Computed values

## monoclinic HfO2 (P21/c), Sr on Hf's site next to W on Hf's site, charge -2, spin 1, about C1 symmetry, nucleus: Hf with 7 O at 2.06 to 2.26 Å, 3.4 Å from the atom with the most spin
DD-PBE0 on HSE06 geometries results
atomic spin population (Voronoi partitioning): 0.004 electrons